First-principles data

Calculations on ordered CdAl₀.₅Ga₀.₅BiTe in #6 with r2SCAN yield an alloy formation enthalpy from the R3m parent compounds CdGaBiTe and CdAlBiTe of 1.210 meV per atom.